Computed values

crystal  case  functional  remark  result
an α-In2Se3-type monolayer of Ga2Te3  relaxed from a polar start, fourfold metal below and sixfold above  r2SCAN meta-GGA  not checked against measurements; the polar form is unstable; another form is lower than the polar one  lattice parameter a 4.115 Å; distance between the top and bottom atomic planes 6.88 Å; out-of-plane offset of the central anion from the metals' mean height, positive upward 0.415 Å; out-of-plane 2D polarization (positive upward) -7.62 pC/m; out-of-plane electrostatic potential difference Δφ, vacuum above minus below -0.861 V
an α-In2Se3-type monolayer of In2SSe2 (S-In-Se-In-Se from the bottom)  relaxed from a polar start, fourfold metal below and sixfold above  DFT-LDA  not checked against measurements; another form is lower than the polar one  lattice parameter a 3.925 Å; distance between the top and bottom atomic planes 6.60 Å; out-of-plane offset of the central anion from the metals' mean height, positive upward 0.416 Å; out-of-plane 2D polarization (positive upward) -10.08 pC/m; out-of-plane electrostatic potential difference Δφ, vacuum above minus below -1.139 V
α-In2Se3-type Al2SSe2 monolayer ordered S-Al-Se-Al-Se upward  polar initial geometry, 4-coordinated metal lower and 6-coordinated metal upper, then relaxed  DFT-LDA  not checked against measurements; another form is lower than the polar one  lattice parameter a 3.644 Å; distance between the top and bottom atomic planes 6.08 Å; out-of-plane offset of the central anion from the metals' mean height, positive upward 0.364 Å; out-of-plane 2D polarization (positive upward) -16.31 pC/m; out-of-plane electrostatic potential difference Δφ, vacuum above minus below -1.842 V
6L WSe2 (AbA/BcB/CaC/AbA/CaC/AbA)  stacking sequence read from the bottom up, capital letters denote anions  DFT-LDA  not checked against measurements  lattice constant (fixed at the monolayer value) 3.252 Å; potential step (top vacuum minus bottom vacuum) -199.1 mV; out-of-plane 2D polarization (positive upward) -1.763 pC/m
a bilayer of MoSSe (Se-Mo-S from the bottom) on MoSSe (S-Mo-Se from the bottom) sliding from AbA BcB to AbA CaC stacking  at -2% biaxial strain, sites lettered from the bottom, anions in capitals  optB86b-vdW  not checked against measurements  lattice parameter fixed to that of the isolated monolayer at the same strain 3.161 Å; change in the potential step ΔV = V(vacuum above) − V(vacuum below) 59.2 mV; switchable P_2D (half the absolute change in vertical dipole per area) 0.262 pC/m; 2D stiffness coefficient C11 of a single layer 147.8 N/m; 2D stiffness coefficient C12 of a single layer 31.8 N/m
a 6-layer stack of MoS2 in AbA BcB CaC BcB CaC BcB stacking  sites lettered from the bottom, anions in capitals  rev-vdW-DF2  not checked against measurements  lattice constant (fixed at the monolayer value) 3.163 Å; potential step (top vacuum minus bottom vacuum) -63.4 mV; out-of-plane 2D polarization (positive upward) -0.561 pC/m
4 layers of GaS stacked AbbA CaaC AbbA BaaB (anion sites in capitals)  stacking sequence read from the bottom up, capital letters denote anions  optB86b-vdW  not checked against measurements  lattice constant (fixed at the monolayer value) 3.592 Å; potential step (top vacuum minus bottom vacuum) 0.3 mV; out-of-plane 2D polarization (positive upward) 0.003 pC/m
5-layer MoSe2 slab with the stacking sequence AbA-BcB-AbA-CaC-AbA  stacking sequence read from the bottom up, capital letters denote anions  DFT-LDA  not checked against measurements  lattice constant (fixed at the monolayer value) 3.244 Å; potential step (top vacuum minus bottom vacuum) -1.9 mV; out-of-plane 2D polarization (positive upward) -0.017 pC/m
ZrSSe over SnS2 (Se, Zr and S planes from the bottom up) under AbC AbC-to-AbC BcA sliding  bottom-up stacking notation, uppercase anions, strained into a commensurate 1×1 cell  r²SCAN+rVV10  not checked against measurements  lattice parameter a 3.692 Å; in-plane biaxial strain of the SnS2 layer 1.02 %; in-plane biaxial strain of the ZrSSe (Se-Zr-S, bottom to top) layer -1.09 %; absolute vacuum-level offset across a lone ZrSSe layer on this lattice 0.051 V; change in the potential step ΔV = V(vacuum above) − V(vacuum below) 48.6 mV; switchable P_2D (half the absolute change in vertical dipole per area) 0.215 pC/m
bilayer of GaSe-type GaInS2 (S-In-Ga-S from the bottom) on GaSe-type GaInS2 (S-Ga-In-S from the bottom) sliding from AbbA BaaB to AbbA CbbC stacking  stacking sequence read from the bottom up, capital letters denote anions  rev-vdW-DF2  not checked against measurements  lattice constant (fixed at the monolayer value) 3.734 Å; peak interlayer shear stress (out of AbbA BaaB stacking) 278 MPa
α-In2Se3-type Ga2SSe2 monolayer ordered Se-Ga-S-Ga-Se upward  polar initial geometry, 4-coordinated metal lower and 6-coordinated metal upper, then relaxed  DFT-LDA  not checked against measurements  lattice parameter a 3.691 Å; distance between the top and bottom atomic planes 6.06 Å; out-of-plane offset of the central anion from the metals' mean height, positive upward 0.357 Å; out-of-plane 2D polarization (positive upward) -11.85 pC/m; out-of-plane electrostatic potential difference Δφ, vacuum above minus below -1.338 V
GaSe-type In2SSe bilayer (upper layer S-In-In-Se, lower layer Se-In-In-S, from the bottom) sliding from AbbA BccB to AbbA CaaC stacking  stacking sequence read from the bottom up, capital letters denote anions  DFT-LDA  not checked against measurements  lattice constant (fixed at the monolayer value) 3.877 Å; change in the potential step ΔV = V(vacuum above) − V(vacuum below) -56.8 mV; switchable P_2D (half the absolute change in vertical dipole per area) 0.252 pC/m; potential energy barrier for sliding one layer over the other 24.66 meV per unit cell; area-normalized sliding barrier 1.894 meV Å⁻²; τ_max for interlayer sliding 436 MPa